crystal  space group  method  average Bader volume per La atom [Å3]  average Bader volume per Fe atom [Å3]  average Bader volume per Bi atom [Å3]
BiFeLa$_{3}$  P6$_{3}$/mmc, #194  r²SCAN+rVV10  26.0  19.0  45.3